According to HSE06, tetragonal Ca₂TeS [I4̄2d] has a calculated band gap of 3.22 eV.
At the HSEsol level, monoclinic TiAl₃₁Bi₁₆Sb₁₆ [C2] shows a calculated band gap of 1.29 eV.